Computed values

Crystal	System	Functional	Remark	Result
atomic N adsorbed on Ru(0001) precovered with 1.3 dmbd per nm²	1.59 nm² cell, dmbd: 2,3-dimethylbutadiene	rev-vdW-DF2	-	net Bader charge on the adsorbate -0.89 e; work function change on adsorption 0.03 eV; highest harmonic wavenumber of the adsorbate 540 cm-1
SiH<sub>3</sub>CH<sub>3</sub> adsorbed at 4.0 N(CH<sub>3</sub>)<sub>2</sub> nm⁻² precoverage on the Si-terminated tetragonal WSi<sub>2</sub>(112) surface	supercell area of 1.24 nm²	rev-vdW-DF2	-	net Bader charge on the adsorbate 0.00 e; work function change on adsorption -0.07 eV; highest harmonic wavenumber of the adsorbate 3025 cm-1
O2 adsorbed on bare Re(0001)	coverage 0.95 per nm², intact	r2SCAN+rVV10	at best metastable, as a reacted form is lower in r2SCAN+rVV10	net Bader charge on the adsorbate -0.61 e; work function change on adsorption 0.37 eV; magnitude of the adsorbate's Hirshfeld spin moment 0.00 μB
SiH3SiH2SiH2 adsorbed on Si-terminated tetragonal MoSi2(112) precovered with 3.6 (Cp) per nm²	supercell area of 1.65 nm²	rev-vdW-DF2	the layer rearranges into a higher form than its reference, and a lower one may exist; the search may have missed a lower arrangement of the layer	net Bader charge on the adsorbate -0.01 e; work function change on adsorption 0.08 eV; highest harmonic wavenumber of the adsorbate 2160 cm-1
cyclo-CCH<sub>2</sub>CHCHCCH<sub>2</sub>CHCH adsorbed on Rh(100)	-	rev-vdW-DF2	-	net Bader charge on the adsorbate -0.41 e; work function change on adsorption (one adsorbate per 1.16 nm²) -0.99 eV; highest harmonic wavenumber of the adsorbate 3028 cm-1
Mo(CH2CHCH2)Cp(CO)2 adsorbed on Mo(321) precovered with 1.8 (Cp) per nm²	1.67 nm² cell	rev-vdW-DF2	an adsorbate's ring lies on the surface, and has nearly left its metal; it may split as it lands	net Bader charge on the adsorbate -3.22 e; work function change on adsorption -0.09 eV; highest harmonic wavenumber of the adsorbate 3154 cm-1
H<sub>2</sub>O on F-precovered Ir(211) (14.6 F/nm²)	supercell area of 1.09 nm²	rev-vdW-DF2	the layer has a lower arrangement that the search missed	net Bader charge on the adsorbate 0.25 e; work function change on adsorption 0.13 eV; highest harmonic wavenumber of the adsorbate 3219 cm-1
CHNC(CH3)NCH adsorbed on Al/Ru-terminated RuAl(110)	-	rev-vdW-DF2	some starts fell apart, so it may be short-lived	net Bader charge on the adsorbate -1.40 e; work function change on adsorption (one adsorbate per 1.01 nm²) -0.89 eV; highest harmonic wavenumber of the adsorbate 3033 cm-1
HN(CH3)2 on the bare (100) surface of TaC	molecularly adsorbed at 0.78 per nm²	r2SCAN+rVV10	-	net Bader charge on the adsorbate 0.02 e; work function change on adsorption -0.65 eV
cyclo[CCCHCHCH] adsorbed on Al-terminated Ni2Al3(10-11)	-	rev-vdW-DF2	-	net Bader charge on the adsorbate -2.36 e; work function change on adsorption (one adsorbate per 1.21 nm²) -0.05 eV; highest harmonic wavenumber of the adsorbate 3118 cm-1
Si/Ti-terminated Ti<sub>5</sub>Si<sub>3</sub>(0001) with adsorbed SiI<sub>2</sub>CH<sub>3</sub>	-	rev-vdW-DF2	the program warned about an electronic state	net Bader charge on the adsorbate -0.81 e; work function change on adsorption (one adsorbate per 1.44 nm²) -0.15 eV; highest harmonic wavenumber of the adsorbate 3043 cm-1
atomic H adsorbed on Ru/Si-terminated CsCl-type RuSi(110) precovered with 6.2 CO per nm²	supercell area of 0.97 nm²	rev-vdW-DF2	-	net Bader charge on the adsorbate -0.16 e; work function change on adsorption 0.03 eV; highest harmonic wavenumber of the adsorbate 1842 cm-1
cyclo[C(CH2CH3)(SiI)CHCHCHCH] adsorbed on Co/Si-terminated CoSi2(110)	-	rev-vdW-DF2	-	net Bader charge on the adsorbate -0.90 e; work function change on adsorption (one adsorbate per 1.21 nm²) -0.72 eV; highest harmonic wavenumber of the adsorbate 3091 cm-1
ZnEt2 adsorbed on β-Si3N4(0001) with 6.0 Si-H and 6.0 NH per nm²	molecularly adsorbed at 0.67 per nm²	r2SCAN+rVV10	-	net Bader charge on the adsorbate -0.02 e; vacuum level shift on adsorption 0.08 eV
SiH<sub>2</sub>Cl on iPr-dad-precovered Ni/Si-terminated NiSi(111) (0.6 iPr-dad/nm²)	1.54 nm² cell, iPr-dad: 1,4-diisopropyl-1,4-diazabutadiene	rev-vdW-DF2	-	net Bader charge on the adsorbate -0.19 e; work function change on adsorption 0.21 eV; highest harmonic wavenumber of the adsorbate 2131 cm-1
SiH<sub>3</sub>SiHSiH<sub>3</sub> adsorbate on a C54-type TiSi<sub>2</sub>(111) slab with Si termination and 3.7 preadsorbed N(CH<sub>3</sub>)<sub>2</sub> per nm²	supercell area of 1.36 nm²	rev-vdW-DF2	the surface itself rearranges; the layer rearranges into a higher form than its reference, and a lower one may exist	net Bader charge on the adsorbate -0.39 e; work function change on adsorption 0.63 eV; highest harmonic wavenumber of the adsorbate 2147 cm-1
Al(CH<sub>3</sub>)I on Al/Cu-terminated η2-CuAl(001) (axis setting b < c < a)	-	rev-vdW-DF2	-	net Bader charge on the adsorbate -0.01 e; work function change on adsorption (one adsorbate per 1.23 nm²) 0.20 eV; highest harmonic wavenumber of the adsorbate 3012 cm-1
CF on hydroxylated anatase TiO<sub>2</sub>(001) with 4.7 terminal OH per nm²	molecularly adsorbed at 0.78 per nm²	r2SCAN+rVV10	a self-trapped state could be lower; the gap nearly closes, so it's sensitive to the cell and method; the real surface's reconstruction is left out; at best metastable, as a reacted form is lower in r2SCAN+rVV10; a bond of the surface opens	net Bader charge on the adsorbate 0.64 e; vacuum level shift on adsorption -0.47 eV; magnitude of the adsorbate's Hirshfeld spin moment 0.00 μB
Al(C2H5)Cp adsorbed on Al-terminated NiAl(100)	-	rev-vdW-DF2	an adsorbate's ring lies on the surface, and has nearly left its metal	net Bader charge on the adsorbate -2.30 e; work function change on adsorption (one adsorbate per 1.0 nm²) 0.15 eV; highest harmonic wavenumber of the adsorbate 2953 cm-1
CC(O)CHC(CF<sub>2</sub>)O on the (101) face of Al/Cu-terminated θ-CuAl<sub>2</sub>	-	rev-vdW-DF2	-	net Bader charge on the adsorbate -3.72 e; work function change on adsorption (one adsorbate per 1.41 nm²) 0.32 eV; highest harmonic wavenumber of the adsorbate 3096 cm-1